Computed values

rev-vdW-DF2//r²SCAN+rVV10 gives tricarbonyl(trimethylenemethane)ruthenium adsorbed on a full inhibitor layer of trimethoxy(propyl)silane (bound by Si(nPr)(OMe)3 + H* → SiC5H13O2* + CH4O; 2.8 per nm²) on amorphous SiO₂ with 4.1 OH/nm² (supercell area of 1.45 nm²) (remark: not checked against measurements; one patch of a glass that a learned potential made; the slab has a lower form) a molecular adsorption energy (negative if bound) of -0.40 eV.
optB88-vdW//r²SCAN+rVV10 gives MoO2Br2 adsorbed on a full inhibitor layer of aniline (bound by aniline → C6H6N* + ½ H2; 4.5 per nm²) on bare TiN(100) (1.78 nm² cell) (remark: not checked against measurements; it binds more strongly between the inhibitors; its electronic state is in doubt) a molecular adsorption energy (negative if bound) of -0.51 eV.
rev-vdW-DF2//r²SCAN+rVV10 gives tris(dimethylamino)silane adsorbed on a full inhibitor layer of aniline (bound by aniline → C6H6N* + ½ H2; 1.9 per nm²), less one molecule per cell, on clean Ru(0001) surface (supercell area of 1.57 nm²) (remark: not checked against measurements) a molecular adsorption energy (negative if bound) of -1.09 eV.
rev-vdW-DF2//r²SCAN+rVV10 gives tetrakis(tert-butoxo)hafnium adsorbed on a full inhibitor layer of bis(dimethylamino)dimethylsilane (bound by SiMe2(NMe2)2 + H* → SiC4H12N* + C2H7N; 1.7 per nm²) on amorphous HfO₂ with 6.7 OH/nm² (supercell area of 1.19 nm²) (remark: not checked against measurements; crowded by its periodic images; one patch of a glass that a learned potential made) a molecular adsorption energy (negative if bound) of -0.92 eV.